[HSE06] Cs3Tl2GaO6 (space group C2/m), +0.75% biaxial strain in the (010) plane: theoretical band gap = 2.39 eV
[HSE06] Sr₂Ca₂SiGe (space group Imma), +3% isotropic strain within the (001) plane: theoretical band gap = 1.10 eV
[WC] ZnIn₂SnSb₄ (space group Fmm2): theoretical band gap = 0.00 eV
[PBEsol] CuAgBiO₃ (space group Pc): bulk modulus = 78 GPa
[HSE06] La2NiCu (space group Amm2), +6.75% shear strain between [100] and [001]: theoretical band gap = 0.00 eV
[PBEsol] EuNiSn3 (space group I4mm), -1.6% biaxial strain in the (001) plane: lattice constant a = 4.595 Å, lattice constant c = 10.78 Å, density = 8.267 g/cm³, mean distance to the nearest neighbour = 2.632 Å, shortest distance from Sn to its first shell of neighbours = 2.426 Å, longest distance from Sn to its first shell of neighbours = 2.497 Å
[PET-OMAD-S (machine-learned potential)] CdMg₃Zn₄Se₈ (space group P3m1): bulk modulus = 54 GPa
[r2SCAN] MgCu₂SnTe₄ (space group I4̄2m): bulk modulus = 48 GPa
[r2SCAN] Hf₂GaC (space group R3m): density = 11.20 g/cm³, mean distance to the nearest neighbour = 2.428 Å, lattice constant a = 3.266 Å, lattice constant c = 21.12 Å, mean distance from the Hf site to its 3 nearest neighbours = 2.261 Å
[GLLB-SC] HfSi₅N₈ (space group I4̄): theoretical smallest direct gap = 5.785 eV
[rMS-RPBEl] Au₂SnBi (space group Pmmn) (remark: doubtful: it includes the strain energy of another functional's geometry): energy relative to the Cm structure = -3.36 meV/atom
[PBEsol] Os₂PO₅ (space group I4₁/amd), uniaxial strain ε = -2% along [001] (remark: doubtful): energy relative to the unstrained cell = 2.041 meV/atom